Calculated properties

Within r2SCAN, ordered Al₁.₇₅Ga₀.₂₅NP (P1) (remark: doubtful) is found to have a direction-averaged hole mass m_h (harmonic mean) of 0.481 m0. LaYCu2O4 (P-3m1) was studied in PBEsol (remark: doubtful), where its direction-averaged hole mass m_h (harmonic mean) equals 2.392 m0. CaZnP (C2/m) was studied in PBEsol+D3(BJ), where its direction-averaged hole mass m_h (harmonic mean) equals 1.073 m0. ordered Sr₂Si₀.₅Ge₀.₅O₄ (Cmmm) was studied in r2SCAN (remark: doubtful), where its direction-averaged hole mass m_h (harmonic mean) equals 1.427 m0. LuAlTa₂O₈ (P2) was studied in OFR2, where its direction-averaged hole mass m_h (harmonic mean) equals 1.636 m0. Within PBEsol, NaLiZnSe2 (C2/m) is found to have a direction-averaged hole mass m_h (harmonic mean) of 0.918 m0, a G_Hill of 15.28 GPa, an isotropic Young's modulus in the Voigt–Reuss–Hill (VRH) scheme of 38.62 GPa, a ν (Hill average) of 0.264 and a polycrystalline longitudinal elastic wave velocity v_l of 3.511 km/s. A 2D form of SiAsS (P1̄) (1L) was studied in HLE17, where its direction-averaged hole mass m_h (harmonic mean) equals 2.498 m0. Within r2SCAN, ordered Mg₀.₅Zn₀.₅WN₂ (Imm2) is found to have a direction-averaged hole mass m_h (harmonic mean) of 0.505 m0 and an E_mix (ref. MgWN₂ and ZnWN₂, both P63/mmc) of -2.796 meV/atom. ordered Zn₀.₇₅Cd₀.₂₅SiAs₂ (C2) was studied in r2SCAN, where its direction-averaged hole mass m_h (harmonic mean) equals 0.195 m0 and its E_mix (ref. ZnSiAs₂ and CdSiAs₂, both I4̄2d) equals 9.966 meV/atom. Within r2SCAN+D3(BJ), a 2D form of Ga₆Se₅S (Cm) (2-layer-thick film) (remark: doubtful) is found to have a direction-averaged hole mass m_h (harmonic mean) of 3.087 m0. MgHg2Se2S (P1) was studied in r2SCAN, where its direction-averaged hole mass m_h (harmonic mean) equals 0.179 m0, its G_Hill equals 15.18 GPa, its isotropic Young's modulus in the Voigt–Reuss–Hill (VRH) scheme equals 41.51 GPa, its E_mix (ref. MgHg₂S₃ and MgHg₂Se₃, both Cm) equals -0.071 meV/atom, its ν (Hill average) equals 0.368 and its polycrystalline longitudinal elastic wave velocity v_l equals 3.400 km/s. CaAl₂O₄ (P2₁/m) was studied in BLYP, where its direction-averaged hole mass m_h (harmonic mean) equals 1.153 m0. AgCd₂AlS₄ (I4̄2m) was studied in r2SCAN+D3(BJ)-ATM (remark: doubtful), where its direction-averaged hole mass m_h (harmonic mean) equals 1.313 m0. Within mBJ, LaLuTa₂N₄O₂ (Fmm2) (remark: doubtful) is found to have a direction-averaged hole mass m_h (harmonic mean) of 0.682 m0. Within r2SCAN, CaYCuTe3 (P21/m) is found to have a direction-averaged hole mass m_h (harmonic mean) of 0.509 m0. Within PBEsol, Ga3Al2P3Sb2 (Imm2) is found to have a direction-averaged hole mass m_h (harmonic mean) of 0.257 m0, a G_Hill of 40.33 GPa, an isotropic Young's modulus in the Voigt–Reuss–Hill (VRH) scheme of 101.4 GPa, a ν (Hill average) of 0.257 and a Vickers hardness H_V from an empirical formula of 6.090 GPa. Within r2SCAN, Zr₂N₂O (I4/mmm) (remark: doubtful) is found to have a direction-averaged hole mass m_h (harmonic mean) of 0.755 m0. FrNaH₂ (P4/nmm) was studied in r2SCAN+SOC, where its direction-averaged hole mass m_h (harmonic mean) equals 1.513 m0. stannite Ag2CdGeSe4 (I-42m) was studied in r2SCAN+D3(BJ), where its direction-averaged hole mass m_h (harmonic mean) equals 0.150 m0. BaZnSe₂ (P4₂/m) was studied in LDA, where its direction-averaged hole mass m_h (harmonic mean) equals 0.603 m0. Within HSE12s, In3Al2PSb4 (R3m) (remark: doubtful: the gap is so narrow that the bands may be inverted) is found to have a direction-averaged hole mass m_h (harmonic mean) of 0.114 m0. Within rVV10, a 2D form of Sb₆S₄Te₅ (Cm) (2-layer-thick film) is found to have a direction-averaged hole mass m_h (harmonic mean) of 0.603 m0. A 2D form of In₂Po₅ (C2/m) (1L) was studied in LDA, where its direction-averaged hole mass m_h (harmonic mean) equals 0.941 m0. GaAl₂As₂Sb (Imm2) was studied in r2SCAN+D3(BJ)-ATM, where its direction-averaged hole mass m_h (harmonic mean) equals 0.214 m0.